DFT results

We ran GGA-PBEsol on fcc Cu asymmetric Σ75 grain boundary (3 -4 0)/(2 -11 10) (52.2°) with interstitial H (rank 18 among 151 sites, lowest MLIP energy first, solute density 1.04 nm⁻²) (remark: not checked against measurements; may depend on the cell's size) and found that its segregation energy from its most stable site in bulk Cu (negative if bound) is -0.12 eV.